Computed values

Task: estimate the DD-RSH-CAM result for Nb at the B position (Nb_B) in cubic boron nitride (BN) (F-43m, No. 216).
Answer: maximum stable charge state, q_max 2 e and lowest thermodynamically stable charge state 0.00 e

Q: What does HSE06 give for the F dopant at the O site of amorphous Ga-Zn-O with cation ratio Ga:Zn = 1:2 (mean over sites) (remark: a learned potential made the glass; not checked against measurements)?
A: The energy of reaction of ½F2 with the oxygen vacancy of charge 0 to give a filled site of charge +1 (Fermi level at the bottom of the conduction band, negative if energetically favourable) is -4.09 eV and the energy of reaction of ½F2 with the oxygen vacancy of charge +2 to give a filled site of charge +1 (Fermi level at the bottom of the conduction band, negative if energetically favourable) is -5.05 eV.

Task: estimate the ωB97X-D3(BJ) result for the transition state for conversion of B(CH3)2(NH2) and NH3 into B(CH3)(NH2)2 and CH4 by homogeneous vapor-phase protonolysis (singlet path).
Answer: bond-forming H···C distance 1.42 angstrom and BO_Mayer(H–C) of the forming bond 0.41

Task: estimate the harmonic transition-state theory on RPBE//rev-vdW-DF2 result for SiH2Cl2* → SiHCl2* + H* on a RuSi(110) slab (CsCl type, Ru/Si-terminated) with a preadsorbed O coverage of 12.3 nm⁻² (0.97 nm² cell) (remark: the layer has a lower arrangement that the search missed; the surface itself rearranges; the search may have missed a lower arrangement of the layer; may include a further rebuilding of the surface; any barrier to entering the layer is left out; no saddle, and the path may rise further).
Answer: log₁₀ of the reaction probability per gas-surface collision at 300 °C, without blocking by the layer -13.9